{"compound": "the gas-phase reaction [Sr(NEt2)2]2 → 2 Sr(NEt2)2", "method": "ωB97M-V//PBE0-D3(BJ)", "remark": "not checked against measurements", "Gibbs free energy change of the reaction at 700 K and 1 bar [kJ/mol]": 72}
{"compound": "gas-phase reaction TiCl4 + NH3 → TiCl3(NH2) + HCl", "method": "ωB97M-V//PBE0-D3(BJ)", "remark": "not checked against measurements", "Gibbs free energy change of the reaction at 700 K and 1 bar [kJ/mol]": 39}
{"compound": "the gas-phase reaction Ti(C5Me5)H3 → Ti(C5Me5)H2 + H", "method": "ωB97M-V//PBE0-D3(BJ)", "remark": "not checked against measurements; a structure keeps a stray imaginary mode", "Gibbs free energy change of the reaction at 700 K and 1 bar [kJ/mol]": 143}
{"compound": "gas-phase reaction AlMeCl2(NHMe2) → AlMeCl2 + HNMe2", "method": "ωB97M-V//PBE0-D3(BJ)", "remark": "this method missed its lab check", "Gibbs free energy change of the reaction at 700 K and 1 bar [kJ/mol]": 31}